{"compound": "Ti2Cr2CN3", "space_group": "#35", "system": "ε = +1.5% along [001], all other strain components zero", "method": "DFT-PBEsol", "magnetic moment per atom [μB per atom]": 0.00}
{"compound": "C14H10Br4FeS9", "space_group": "#2", "method": "BEEF-vdW", "magnetic moment per atom [μB per atom]": 0.13}
{"compound": "GdCuF6", "space_group": "#166", "method": "MS-PBEl", "magnetic moment per atom [μB per atom]": 1.12}
{"compound": "Fe2PtNi5", "space_group": "#65", "system": "under biaxial strain of +1% in the (001) plane", "method": "WC", "magnetic moment per atom [μB per atom]": 1.20}
{"compound": "RuAu7", "space_group": "I4/mmm", "method": "HSE12s", "magnetic moment per atom [μB per atom]": 0.00}
{"compound": "FeCdGe2As4", "space_group": "#82", "method": "DFT-r2SCAN", "magnetic moment per atom [μB per atom]": 0.49}
{"compound": "PuIn2", "space_group": "#65", "system": "under biaxial strain of +0.75% in the (100) plane", "method": "optB86b-vdW", "remark": "not the ground state", "magnetic moment per atom [μB per atom]": 0.00}
{"compound": "Mn2Co5Pt", "space_group": "P4mm", "method": "vdW-DF2", "magnetic moment per atom [μB per atom]": 1.96}
{"compound": "CrNi3Al2", "space_group": "#65", "system": "↑↑↓ spin order", "method": "DFT-PBEsol", "magnetic moment per atom [μB per atom]": 0.20}
{"compound": "corundum-type V2O3", "space_group": "R-3c", "system": "-0.5% biaxial strain in the (11-20) plane", "method": "DFT (LDA)", "magnetic moment per atom [μB per atom]": 0.45}
{"compound": "FeCoNi3", "space_group": "#160", "system": "under 16 GPa", "method": "BEEF-vdW", "magnetic moment per atom [μB per atom]": 1.19}
{"compound": "MoAu5", "space_group": "#189", "method": "DFT (LDA)", "magnetic moment per atom [μB per atom]": 0.12}
{"compound": "MnFePtNi", "space_group": "#99", "system": "under 12 GPa", "method": "WC", "remark": "not the ground state; doubtful: the cell's symmetry or starting geometry may have kept it from a lower structure", "magnetic moment per atom [μB per atom]": 1.27}
{"compound": "Fe7Pt", "space_group": "#123", "method": "WC", "magnetic moment per atom [μB per atom]": 2.33}
{"compound": "Fe2CoMn3", "space_group": "#10", "system": "ε_biax = -1.5% in the (010) plane, all other strains zero", "method": "SCAN+rVV10", "magnetic moment per atom [μB per atom]": 0.00}
{"compound": "DyCuNiGe2", "space_group": "I-4m2", "system": "-4.5% uniaxial strain along [100]", "method": "DFT-PBEsol", "magnetic moment per atom [μB per atom]": 0.95}
{"compound": "RbMgCrCl6", "space_group": "#149", "system": "magnetic moments reversed on every other (0001) plane", "method": "DFT-HSE06", "magnetic moment per atom [μB per atom]": 0.00}
{"compound": "C12H36Br2P4Tc", "space_group": "#121", "system": "under 3 GPa", "method": "rVV10", "magnetic moment per atom [μB per atom]": 0.02}
{"compound": "Fe8MnNi", "space_group": "#156", "method": "DFT-r2SCAN", "magnetic moment per atom [μB per atom]": 2.70}
{"compound": "NbVBr6", "space_group": "#225", "system": "under 3 GPa", "method": "DFT-r2SCAN", "magnetic moment per atom [μB per atom]": 0.25}
{"compound": "FeCo2Ga3", "space_group": "#123", "method": "WC", "magnetic moment per atom [μB per atom]": 0.00}
{"compound": "MgVRh2", "space_group": "#225", "method": "r2SCAN-L", "magnetic moment per atom [μB per atom]": 0.23}
{"compound": "MnFe2PtNi2", "space_group": "#10", "method": "DFT-PBEsol", "magnetic moment per atom [μB per atom]": 1.65}
{"compound": "Co10CuRu", "space_group": "Cm", "method": "DFT-r2SCAN", "magnetic moment per atom [μB per atom]": 1.53}
{"compound": "MgMnCuPt", "space_group": "F-43m", "method": "DFT-HSE06", "remark": "not the ground state", "magnetic moment per atom [μB per atom]": 1.15}
{"compound": "TiCo4Ge3", "space_group": "#139", "method": "DFT-PBEsol", "magnetic moment per atom [μB per atom]": 0.34}
{"compound": "TiFe2Ga", "space_group": "#123", "method": "BEEF-vdW", "magnetic moment per atom [μB per atom]": 0.20}
{"compound": "FePtCuNi2", "space_group": "Cm", "system": "R3m order with 40% unlike pairs", "method": "DFT-PBEsol", "magnetic moment per atom [μB per atom]": 0.78}
{"compound": "Ba2CuB2O6", "space_group": "#166", "method": "DFT-PBEsol", "magnetic moment per atom [μB per atom]": 0.09}
{"compound": "Ni5AuIn2", "space_group": "I4/mmm", "system": "on the lattice of CoNi5In2", "method": "DFT-r2SCAN", "magnetic moment per atom [μB per atom]": 0.11}
{"compound": "Ru3Cu4Co", "space_group": "Amm2", "system": "on the lattice of Ru3Rh4Co", "method": "DFT-r2SCAN", "magnetic moment per atom [μB per atom]": 0.89}
{"compound": "TiCo5", "space_group": "Cm", "system": "+1.5% biaxial strain in the (010) plane", "method": "DFT-r2SCAN", "remark": "doubtful: a reported test of magnetic order or of stability may not show what is said of it", "magnetic moment per atom [μB per atom]": 1.11}